Calculated properties

Zr$_{5}$FeSn$_{2}$ (I4/mcm, no. 140) / r2SCAN+rVV10 / spin polarisation of the current, negative for the minority spin -23 % / root-mean-square Fermi velocity 2.73 10⁵ m/s / lowest plasma frequency of any direction 1.63 eV / resistivity times mean free path 22.8 10⁻¹⁶ Ω m² / resistivity times mean free path, along the best axis 11.4 10⁻¹⁶ Ω m² / resistivity times mean free path, along the worst axis 45.5 10⁻¹⁶ Ω m²
Pr$_{2}$Rh$_{3}$Ir$_{3}$B$_{4}$ (P6/mmm, no. 191) / r2SCAN+rVV10 / spin polarisation of the current, negative for the minority spin 0.0 % / root-mean-square Fermi velocity 4.83 10⁵ m/s / lowest plasma frequency of any direction 2.82 eV / resistivity times mean free path 13.2 10⁻¹⁶ Ω m² / resistivity times mean free path, along the best axis 6.3 10⁻¹⁶ Ω m² / resistivity times mean free path, along the worst axis 28.8 10⁻¹⁶ Ω m²
Ba3IrN3 (P63/m) / PBEsol / spin polarisation of the current, negative for the minority spin 0.0 % / difference between the highest and the lowest plasma frequency 2.86 eV
LaIrSiN (P4/nmm, no. 129) / r²SCAN / spin polarisation of the current, negative for the minority spin 0.0 %
BaCaCu$_{2}$P$_{2}$ (P-3m1, no. 164) / r²SCAN / spin polarisation of the current, negative for the minority spin 0.0 %
TaMoB4 (P6/mmm) / r²SCAN / spin polarisation of the current, negative for the minority spin 0.0 % / lowest plasma frequency of any direction 6.99 eV / highest plasma frequency of any direction 7.17 eV / resistivity times mean free path 7.2 10⁻¹⁶ Ω m² / resistivity times mean free path, along the best axis 7.1 10⁻¹⁶ Ω m² / resistivity times mean free path, along the worst axis 7.3 10⁻¹⁶ Ω m²
BaSr$_{2}$Ge$_{2}$N$_{2}$ (P2$_{1}$/m, no. 11) / r2SCAN+rVV10 / spin polarisation of the current, negative for the minority spin 0.0 % / root-mean-square Fermi velocity 5.08 10⁵ m/s / lowest plasma frequency of any direction 0.57 eV / resistivity times mean free path 52.3 10⁻¹⁶ Ω m² / resistivity times mean free path, along the best axis 18.5 10⁻¹⁶ Ω m² / resistivity times mean free path, along the worst axis 759.9 10⁻¹⁶ Ω m²
K3Au2(CN)2 (C2/m) / r²SCAN / spin polarisation of the current, negative for the minority spin 0.0 % / lowest plasma frequency of any direction 0.01 eV / highest plasma frequency of any direction 3.44 eV / resistivity times mean free path 79.5 10⁻¹⁶ Ω m² / resistivity times mean free path, along the best axis 46.5 10⁻¹⁶ Ω m² / Fermi velocity 11.25 10⁵ m/s
Ca$_{2}$Pd$_{2}$In (C2/c, no. 15) / r2SCAN+rVV10 / spin polarisation of the current, negative for the minority spin 0.0 % / root-mean-square Fermi velocity 5.01 10⁵ m/s / lowest plasma frequency of any direction 2.46 eV / resistivity times mean free path 33.2 10⁻¹⁶ Ω m² / resistivity times mean free path, along the best axis 24.7 10⁻¹⁶ Ω m² / resistivity times mean free path, along the worst axis 42.1 10⁻¹⁶ Ω m²
Ba$_{4}$Bi$_{5}$Te$_{3}$ (P4/mmm, no. 123) / r²SCAN / spin polarisation of the current, negative for the minority spin 0.0 % / lowest plasma frequency of any direction 0.86 eV / highest plasma frequency of any direction 3.72 eV / resistivity times mean free path 36.6 10⁻¹⁶ Ω m² / resistivity times mean free path, along the best axis 25.8 10⁻¹⁶ Ω m² / resistivity times mean free path, along the worst axis 234.8 10⁻¹⁶ Ω m²
YCo$_{3}$Ge$_{2}$ (P6/mmm, no. 191) / r²SCAN / spin polarisation of the current, negative for the minority spin 0.0 % / lowest plasma frequency of any direction 2.44 eV / highest plasma frequency of any direction 6.37 eV / resistivity times mean free path 15.5 10⁻¹⁶ Ω m² / product of resistivity and mean free path along the best axis 7.3 10⁻¹⁶ Ω m² / resistivity times mean free path, along the worst axis 35.6 10⁻¹⁶ Ω m²
Ta$_{2}$BSe$_{2}$ (P-3m1, no. 164) / r2SCAN+D4 / spin polarisation of the current, negative for the minority spin 0.0 % / root-mean-square Fermi velocity 5.92 10⁵ m/s / lowest plasma frequency of any direction 0.84 eV / highest plasma frequency of any direction 4.68 eV / resistivity times mean free path 20.1 10⁻¹⁶ Ω m² / resistivity times mean free path, along the best axis 13.6 10⁻¹⁶ Ω m²
anti-CdCl2-type diyttrium carbide / r2SCAN+rVV10 / spin polarisation of the current, negative for the minority spin -13 % / root-mean-square Fermi velocity 3.65 10⁵ m/s / lowest plasma frequency of any direction 1.70 eV / resistivity times mean free path 29.3 10⁻¹⁶ Ω m² / resistivity times mean free path, along the best axis 23.0 10⁻¹⁶ Ω m² / resistivity times mean free path, along the worst axis 64.2 10⁻¹⁶ Ω m²
K$_{2}$RhP$_{2}$ (Cmcm, no. 63) / r2SCAN+rVV10 / spin polarisation of the current, negative for the minority spin 0.0 % / root-mean-square Fermi velocity 3.24 10⁵ m/s / lowest plasma frequency of any direction 0.83 eV / resistivity times mean free path 32.8 10⁻¹⁶ Ω m² / resistivity times mean free path, along the best axis 12.7 10⁻¹⁶ Ω m² / resistivity times mean free path, along the worst axis 190.1 10⁻¹⁶ Ω m²
LiSc$_{3}$C$_{4}$ (Immm, no. 71) / r²SCAN / spin polarisation of the current, negative for the minority spin 0.0 %
Y$_{4}$BCF$_{4}$ (P-3m1, no. 164) / r²SCAN / spin polarisation of the current, negative for the minority spin 0.0 % / lowest plasma frequency of any direction 0.04 eV / highest plasma frequency of any direction 3.20 eV / resistivity times mean free path 35.4 10⁻¹⁶ Ω m² / resistivity times mean free path, along the best axis 23.6 10⁻¹⁶ Ω m² / root-mean-square Fermi velocity 4.91 10⁵ m/s